Calculated properties

* BaCuBiSe3 (P21/m), (010) surface, 10.4 Å film: HSE theoretical direct band gap 1.626 eV